First-principles data

With r²SCAN, we obtain for Ta6NbRu5Cu2 [Pm] a near-Fermi-level density of states (DOS, window half-width ≈ 0.4 eV) of 0.575 states/eV per atom.

With MACE-MPA-0 (machine-learned potential), we obtain for tantalum phosphide (TaP) [#187] a ΔHf of -0.9 eV per atom.

With r²SCAN, we obtain for AgCu₂ [#164] a mean atomic volume of 14 Å3/atom.

With DFT-LDA, we obtain for the (0 1 0) face of MnP-type platinum monogermanide [#62] (slab thickness = 5.5 Å) a near-Fermi-level density of states (DOS, window half-width ≈ 0.2 eV) of 0.462 states/eV per atom.

Calculations on a film, in (110) orientation, of magnesium silicon nitride (MgSiN₂) (≈10-Å-thick layer with the outermost Mg substituted by Be, indices in the ordered crystal's lattice basis) with HSE06@PBE yield a calculated bandgap of 4.2 eV.

Calculations on a neutral v_Ti center (next to 2 C and 4 N) in Ti₄CN₃ [#221] (vs. pure elements, 32 atoms/cell) with GGA-PBEsol yield an E_form of 5.2 eV.

With GGA-PBEsol, we obtain for the (11-20) face of Na₃LiS₄ [#187] (slab thickness = 6.5 Å) a CBM depth below vacuum of 3.0 eV.

With PET-OMat-S (machine-learned potential), we obtain for a neutral Si vacancy (next to 2 Ge and 2 Si) in GeSi3 [P2/m] (32-atom cell, Si-rich) an E_form of 2.9 eV.